Q: What does r²SCAN + a Boltzmann size-effect model give for CaNi2Si2 [I4/mmm] ((001) top surface, current in that plane and perpendicular to [100], single crystal with fully diffuse surfaces) (remark: not checked against measurements; its bulk resistivity comes from a calculation that missed its lab check)?
A: The thin-film resistivity at 295 K (5 nm thick) is 19.7 μΩ cm, the thin-film resistivity at 295 K (10 nm thick) is 17.0 μΩ cm and the thin-film resistivity at 295 K (20 nm thick) is 15.3 μΩ cm.

Task: estimate the PBEsol + a Boltzmann size-effect model result for LuNi2Ge2 [I4/mmm] (averaged over orientations, single crystal with fully diffuse surfaces) (remark: not checked against measurements; its bulk resistivity comes from a calculation that missed its lab check).
Answer: thin-film resistivity at 295 K (5 nm thick) 37.1 μΩ cm, thin-film resistivity at 295 K (10 nm thick) 31.2 μΩ cm, thin-film resistivity at 295 K (20 nm thick) 28.1 μΩ cm and thin-film resistivity at 295 K (50 nm thick) 26.4 μΩ cm

Q: What does r²SCAN + a Boltzmann size-effect model give for SrCu2Si2 [I4/mmm] ((111) top surface, current along [1-10], single crystal with fully diffuse surfaces) (remark: not checked against measurements; its bulk resistivity comes from a calculation that missed its lab check)?
A: The thin-film resistivity at 295 K (5 nm thick) is 22.8 μΩ cm, the thin-film resistivity at 295 K (10 nm thick) is 17.2 μΩ cm and the thin-film resistivity at 295 K (20 nm thick) is 14.3 μΩ cm.

Q: What does r²SCAN + a Boltzmann size-effect model give for Li2RhGa [F-43m] ((110) top surface, current along [1-10], single crystal with fully diffuse surfaces) (remark: not checked against measurements; its bulk resistivity comes from a calculation that missed its lab check)?
A: The thin-film resistivity at 295 K (5 nm thick) is 13.4 μΩ cm, the thin-film resistivity at 295 K (10 nm thick) is 11.0 μΩ cm and the thin-film resistivity at 295 K (20 nm thick) is 9.54 μΩ cm.